Calculated properties

Crystal, Space group, Theory, Remark, Result, measured
triclinic Ba₂Cu₇(AsO₄)₆, No. 2, Boltzmann equation in r2SCAN+U, without scattering by spins, "lattice thermal conductivity anisotropy κ_max/κ_min at 300 K (r2SCAN+U, BTE) 1.53; lattice thermal conductivity along the least conductive direction at 300 K (BTE, r2SCAN+U) 1.53 W/(m·K); average lattice thermal conductivity at 300 K from the Boltzmann transport equation with r2SCAN+U 1.95 W/(m·K); average lattice thermal conductivity at 300 K for a grain size of 50 nm (r2SCAN+U) 1.4 W/(m·K)", -
trigonal Ga₄V₂O₉, No. 165, Boltzmann equation in r2SCAN+U, without scattering by spins, "lattice thermal conductivity anisotropy κ_max/κ_min at 300 K (r2SCAN+U, BTE) 1.63; lattice thermal conductivity along the least conductive direction at 300 K (BTE, r2SCAN+U) 4.78 W/(m·K); average κ_lat (r2SCAN+U, 300 K) 5.78 W/(m·K)", -
orthorhombic NiTi₂O₅, No. 63, Boltzmann equation in r2SCAN+U, without scattering by spins, "lattice thermal conductivity anisotropy κ_max/κ_min at 300 K (r2SCAN+U, BTE) 1.08; lattice thermal conductivity along the least conductive direction at 300 K (BTE, r2SCAN+U) 8.63 W/(m·K); average lattice thermal conductivity at 300 K from the Boltzmann transport equation with r2SCAN+U 8.87 W/(m·K); average lattice thermal conductivity at 300 K for a grain size of 20 nm (r2SCAN+U) 3.53 W/(m·K)", -
NiVO3, P-1, Boltzmann equation in r2SCAN+U, without scattering by spins, "lattice thermal conductivity anisotropy κ_max/κ_min at 300 K (r2SCAN+U, BTE) 1.20; lattice thermal conductivity along the least conductive direction at 300 K (BTE, r2SCAN+U) 11.18 W/(m·K); average lattice thermal conductivity at 300 K from the Boltzmann transport equation with r2SCAN+U 12.38 W/(m·K)", -
orthorhombic MgV₂O₅, No. 63, Boltzmann equation in r2SCAN+U, without scattering by spins, "lattice thermal conductivity anisotropy κ_max/κ_min at 300 K (r2SCAN+U, BTE) 1.50; smallest eigenvalue of the κ_lat tensor (r2SCAN+U, T = 300 K) 4.82 W/(m·K); average lattice thermal conductivity at 300 K from the Boltzmann transport equation with r2SCAN+U 6.32 W/(m·K)", -
monoclinic Mg₃VO₄, No. 13, Boltzmann equation in r2SCAN+U, without scattering by spins, "lattice thermal conductivity anisotropy κ_max/κ_min at 300 K (r2SCAN+U, BTE) 1.34; lattice thermal conductivity along the least conductive direction at 300 K (BTE, r2SCAN+U) 19.62 W/(m·K); average κ_lat (r2SCAN+U, 300 K) 23.2 W/(m·K)", -
Cu3MgV4O14, P1, Boltzmann equation in r2SCAN+U, without scattering by spins, "lattice thermal conductivity anisotropy κ_max/κ_min at 300 K (r2SCAN+U, BTE) 1.83; lattice thermal conductivity along the least conductive direction at 300 K (BTE, r2SCAN+U) 1.02 W/(m·K); average κ_lat (r2SCAN+U, 300 K) 1.55 W/(m·K)", -
alpha-nickel molybdate, -, Boltzmann equation in r2SCAN+U, without scattering by spins, "lattice thermal conductivity anisotropy κ_max/κ_min at 300 K (r2SCAN+U, BTE) 1.31; lattice thermal conductivity along the least conductive direction at 300 K (BTE, r2SCAN+U) 4.29 W/(m·K); average κ_lat (r2SCAN+U, 300 K) 5.02 W/(m·K)", -
ZnCoF6, R-3, Boltzmann equation in r2SCAN+U, without scattering by spins, "lattice thermal conductivity anisotropy κ_max/κ_min at 300 K (r2SCAN+U, BTE) 1.33; lattice thermal conductivity along the least conductive direction at 300 K (BTE, r2SCAN+U) 5.05 W/(m·K); average κ_lat (r2SCAN+U, 300 K) 5.61 W/(m·K)", -
triclinic KGdMo₂O₈ (potassium gadolinium molybdate), No. 2, Boltzmann equation in r2SCAN+U, without scattering by spins, "lattice thermal conductivity anisotropy κ_max/κ_min at 300 K (r2SCAN+U, BTE) 1.79; lattice thermal conductivity along the least conductive direction at 300 K (BTE, r2SCAN+U) 0.96 W/(m·K); average κ_lat (r2SCAN+U, 300 K) 1.40 W/(m·K)", -
Ra2CrNbO6, P63/mmc, Boltzmann equation in r2SCAN+U, without scattering by spins, "lattice thermal conductivity anisotropy κ_max/κ_min at 300 K (r2SCAN+U, BTE) 1.07; lattice thermal conductivity along the least conductive direction at 300 K (BTE, r2SCAN+U) 4.41 W/(m·K); average κ_lat (r2SCAN+U, 300 K) 4.52 W/(m·K)", -
tetragonal CuMg₃₀MnO₃₂, No. 123, Boltzmann equation in r2SCAN+U, without scattering by spins, "lattice thermal conductivity anisotropy κ_max/κ_min at 300 K (r2SCAN+U, BTE) 1.12; smallest eigenvalue of the κ_lat tensor (r2SCAN+U, T = 300 K) 24.8 W/(m·K); average lattice thermal conductivity at 300 K from the Boltzmann transport equation with r2SCAN+U 25.82 W/(m·K)", -
monoclinic Gd₂MoO₆, -, Boltzmann equation in r2SCAN+U, without scattering by spins, "lattice thermal conductivity anisotropy κ_max/κ_min at 300 K (r2SCAN+U, BTE) 1.42; lattice thermal conductivity along the least conductive direction at 300 K (BTE, r2SCAN+U) 2.32 W/(m·K); average lattice thermal conductivity at 300 K from the Boltzmann transport equation with r2SCAN+U 2.70 W/(m·K); average lattice thermal conductivity at 300 K for a grain size of 50 nm (r2SCAN+U) 1.9 W/(m·K)", -
chrysoberyl-type beryllium chromite, -, Boltzmann equation in r2SCAN+U, without scattering by spins, "lattice thermal conductivity anisotropy κ_max/κ_min at 300 K (r2SCAN+U, BTE) 1.31; smallest eigenvalue of the κ_lat tensor (r2SCAN+U, T = 300 K) 40.6 W/(m·K); average lattice thermal conductivity at 300 K from the Boltzmann transport equation with r2SCAN+U 47.72 W/(m·K)", -
RaMn2O(PO4)2, C2, Boltzmann equation in r2SCAN+U, without scattering by spins, "lattice thermal conductivity anisotropy κ_max/κ_min at 300 K (r2SCAN+U, BTE) 3.40; lattice thermal conductivity along the least conductive direction at 300 K (BTE, r2SCAN+U) 1.25 W/(m·K); average κ_lat (r2SCAN+U, 300 K) 2.73 W/(m·K)", -
CaCoTi(PO4)3, R3c, Boltzmann equation in r2SCAN+U, without scattering by spins, "lattice thermal conductivity anisotropy κ_max/κ_min at 300 K (r2SCAN+U, BTE) 1.03; lattice thermal conductivity along the least conductive direction at 300 K (BTE, r2SCAN+U) 1.89 W/(m·K); average lattice thermal conductivity at 300 K from the Boltzmann transport equation with r2SCAN+U 1.93 W/(m·K); average lattice thermal conductivity at 300 K for a grain size of 50 nm (r2SCAN+U) 1.6 W/(m·K)", -
GdMoO4Cl, C2/m, Boltzmann equation in r2SCAN+U, without scattering by spins, "lattice thermal conductivity anisotropy κ_max/κ_min at 300 K (r2SCAN+U, BTE) 1.31; lattice thermal conductivity along the least conductive direction at 300 K (BTE, r2SCAN+U) 1.72 W/(m·K); average κ_lat (r2SCAN+U, 300 K) 1.92 W/(m·K)", -
tetragonal ZrWO₄, No. 141, Boltzmann equation in r2SCAN+U, without scattering by spins, "lattice thermal conductivity anisotropy κ_max/κ_min at 300 K (r2SCAN+U, BTE) 1.02; lattice thermal conductivity along the least conductive direction at 300 K (BTE, r2SCAN+U) 14.37 W/(m·K); average κ_lat (r2SCAN+U, 300 K) 14.5 W/(m·K)", -
inverse spinel nickel ferrite, No. 74, Boltzmann equation in r2SCAN+U, without scattering by spins, "lattice thermal conductivity anisotropy κ_max/κ_min at 300 K (r2SCAN+U, BTE) 1.08; lattice thermal conductivity along the least conductive direction at 300 K (BTE, r2SCAN+U) 27.79 W/(m·K); average κ_lat (r2SCAN+U, 300 K) 29.09 W/(m·K)", "NiFe2O4 (inverse spinel, Fd-3m): thermal conductivity 3.8 W/(m K) (298 K, approximate value)"
monoclinic Co(VO)₂(PO₄)₂, No. 14, Boltzmann equation in r2SCAN+U, without scattering by spins, "lattice thermal conductivity anisotropy κ_max/κ_min at 300 K (r2SCAN+U, BTE) 1.64; lattice thermal conductivity along the least conductive direction at 300 K (BTE, r2SCAN+U) 4.18 W/(m·K); average lattice thermal conductivity at 300 K from the Boltzmann transport equation with r2SCAN+U 5.37 W/(m·K); average lattice thermal conductivity at 300 K for a grain size of 20 nm (r2SCAN+U) 2.44 W/(m·K)", -
triclinic Li₂CuW₂O₈, No. 2, Boltzmann equation in r2SCAN+U, without scattering by spins, "lattice thermal conductivity anisotropy κ_max/κ_min at 300 K (r2SCAN+U, BTE) 1.93; lattice thermal conductivity along the least conductive direction at 300 K (BTE, r2SCAN+U) 3.22 W/(m·K); average lattice thermal conductivity at 300 K from the Boltzmann transport equation with r2SCAN+U 4.69 W/(m·K); average lattice thermal conductivity at 300 K for a grain size of 50 nm (r2SCAN+U) 2.9 W/(m·K)", -
Ni2GeO4, Fd-3m, Boltzmann equation in r2SCAN+U, without scattering by spins, "lattice thermal conductivity anisotropy κ_max/κ_min at 300 K (r2SCAN+U, BTE) 1.00; lattice thermal conductivity along the least conductive direction at 300 K (BTE, r2SCAN+U) 37.18 W/(m·K); average κ_lat (r2SCAN+U, 300 K) 37.2 W/(m·K)", -
La3FeO6, Cmc21, Boltzmann equation in r2SCAN+U, without scattering by spins, "lattice thermal conductivity anisotropy κ_max/κ_min at 300 K (r2SCAN+U, BTE) 1.58; lattice thermal conductivity along the least conductive direction at 300 K (BTE, r2SCAN+U) 2.50 W/(m·K); average κ_lat (r2SCAN+U, 300 K) 3.13 W/(m·K)", -
α-MnMoO4-type CrVO4, C2/m, Boltzmann equation in r2SCAN+U, without scattering by spins, "lattice thermal conductivity anisotropy κ_max/κ_min at 300 K (r2SCAN+U, BTE) 1.25; lattice thermal conductivity along the least conductive direction at 300 K (BTE, r2SCAN+U) 8.28 W/(m·K); average κ_lat (r2SCAN+U, 300 K) 9.28 W/(m·K)", -
TiV2O6, Cm, Boltzmann equation in r2SCAN+U, without scattering by spins, "lattice thermal conductivity anisotropy κ_max/κ_min at 300 K (r2SCAN+U, BTE) 1.77; lattice thermal conductivity along the least conductive direction at 300 K (BTE, r2SCAN+U) 6.24 W/(m·K); average κ_lat (r2SCAN+U, 300 K) 8.90 W/(m·K)", -
orthorhombic BaFe₂O₄ (barium monoferrite), No. 36, Boltzmann equation in r2SCAN+U, without scattering by spins, "lattice thermal conductivity anisotropy κ_max/κ_min at 300 K (r2SCAN+U, BTE) 1.20; lattice thermal conductivity along the least conductive direction at 300 K (BTE, r2SCAN+U) 2.08 W/(m·K); average lattice thermal conductivity at 300 K from the Boltzmann transport equation with r2SCAN+U 2.27 W/(m·K); average lattice thermal conductivity at 300 K for a grain size of 50 nm (r2SCAN+U) 1.4 W/(m·K)", -
monoclinic HfV₂O₆, No. 12, Boltzmann equation in r2SCAN+U, without scattering by spins, "lattice thermal conductivity anisotropy κ_max/κ_min at 300 K (r2SCAN+U, BTE) 1.87; lattice thermal conductivity along the least conductive direction at 300 K (BTE, r2SCAN+U) 4.74 W/(m·K); average κ_lat (r2SCAN+U, 300 K) 7.02 W/(m·K)", -
calcite-type VBO3, R-3c, Boltzmann equation in r2SCAN+U, without scattering by spins, "lattice thermal conductivity anisotropy κ_max/κ_min at 300 K (r2SCAN+U, BTE) 1.04; lattice thermal conductivity along the least conductive direction at 300 K (BTE, r2SCAN+U) 31.22 W/(m·K); average lattice thermal conductivity at 300 K from the Boltzmann transport equation with r2SCAN+U 32.14 W/(m·K); average lattice thermal conductivity at 300 K for a grain size of 50 nm (r2SCAN+U) 16.5 W/(m·K)", -
tetragonal LiNiNbO₄, No. 95, Boltzmann equation in r2SCAN+U, without scattering by spins, "lattice thermal conductivity anisotropy κ_max/κ_min at 300 K (r2SCAN+U, BTE) 1.05; lattice thermal conductivity along the least conductive direction at 300 K (BTE, r2SCAN+U) 4.84 W/(m·K); average κ_lat (r2SCAN+U, 300 K) 4.90 W/(m·K)", -
monoclinic Ca₂Mn₃O₈, No. 12, Boltzmann equation in r2SCAN+U, without scattering by spins, "lattice thermal conductivity anisotropy κ_max/κ_min at 300 K (r2SCAN+U, BTE) 1.70; lattice thermal conductivity along the least conductive direction at 300 K (BTE, r2SCAN+U) 12.48 W/(m·K); average κ_lat (r2SCAN+U, 300 K) 17.45 W/(m·K)", -
MnSb2O4, P42/mbc, Boltzmann equation in r2SCAN+U, without scattering by spins, "lattice thermal conductivity anisotropy κ_max/κ_min at 300 K (r2SCAN+U, BTE) 1.33; lattice thermal conductivity along the least conductive direction at 300 K (BTE, r2SCAN+U) 2.43 W/(m·K); average κ_lat (r2SCAN+U, 300 K) 2.70 W/(m·K)", -
orthorhombic Sr₂Mn₂O₅, No. 55, Boltzmann equation in r2SCAN+U, without scattering by spins, "lattice thermal conductivity anisotropy κ_max/κ_min at 300 K (r2SCAN+U, BTE) 1.52; lattice thermal conductivity along the least conductive direction at 300 K (BTE, r2SCAN+U) 4.18 W/(m·K); average lattice thermal conductivity at 300 K from the Boltzmann transport equation with r2SCAN+U 5.02 W/(m·K); average lattice thermal conductivity at 300 K for a grain size of 20 nm (r2SCAN+U) 2.78 W/(m·K)", -